r2SCAN shifted to the HSE06 gap run on Ac(CN2)Br (P2_1/m) finished: n(0) = 2.06, electronic contribution to the dielectric constant = 4.23, 589 nm refractive index = 2.11, Δn (long-wavelength limit) = 0.394, Δn(589 nm) = 0.436, Abbe value = 31
r2SCAN shifted to the HSE06 gap run on Na2LiScCl6 (R3) finished: n(0) = 1.70, electronic contribution to the dielectric constant = 2.88, 589 nm refractive index = 1.72, Δn (long-wavelength limit) = 0.000, Δn(589 nm) = 0.000, Abbe value = 35
r2SCAN+rVV10 shifted to the HSE06 gap run on TlHg3As2Cl3 (Pbcm) finished: n(0) = 2.64, electronic contribution to the dielectric constant = 6.98, 589 nm refractive index = 2.99, Δn (long-wavelength limit) = 0.020, Δn(589 nm) = 0.102, E_onset (direct absorption, α = 1/μm) = 2.25 eV
r2SCAN shifted to the HSE06 gap run on NaY(SO4)2 (P2_1/m) finished: n(0) = 1.62, electronic contribution to the dielectric constant = 2.63, 589 nm refractive index = 1.63, Δn (long-wavelength limit) = 0.056, Δn(589 nm) = 0.058, Abbe value = 75
r2SCAN shifted to the HSE06 gap run on barite-type CaSO4 (Pnma) finished: n(0) = 1.67, electronic contribution to the dielectric constant = 2.77, 589 nm refractive index = 1.68, Δn (long-wavelength limit) = 0.023, Δn(589 nm) = 0.024, Abbe value = 79; vs measured: CaSO4 (anhydrite, Cmcm): refractive index = 1.575 (at 589 nm, single listed index), electronic permittivity = 2.5 (polycrystal, at optical frequencies), size of the birefringence = 0.044 (at 589 nm)
r2SCAN+U shifted to the HSE06 gap run on ZnCoSnF6 (P312) finished: n(0) = 1.66, electronic contribution to the dielectric constant = 2.76, 589 nm refractive index = 1.69, Δn (long-wavelength limit) = 0.004, Δn(589 nm) = 0.004, Abbe value = 31
r2SCAN+rVV10 shifted to the HSE06 gap run on TlLaS2 (R-3m) finished: n(0) = 2.53, electronic contribution to the dielectric constant = 6.39, 589 nm refractive index = 2.70, Δn (long-wavelength limit) = 0.001, Δn(589 nm) = 0.002, Abbe value = 11
r2SCAN+rVV10 shifted to the HSE06 gap run on CsTl2Bi2Cl9 (P-3m1) finished: n(0) = 2.03, electronic contribution to the dielectric constant = 4.11, 589 nm refractive index = 2.11, Δn (long-wavelength limit) = 0.035, Δn(589 nm) = 0.038, Abbe value = 16